First-principles data

tetragonal AuNb₂Ti (space group P4/mmm, no. 123), 197Au Mössbauer spectroscopy by r²SCAN => QS(Au) -0.52 mm/s, electric field gradient (EFG) Vzz at gold nuclei -4.93 ×10²¹ V/m², EFG asymmetry parameter η at the Au site 0.00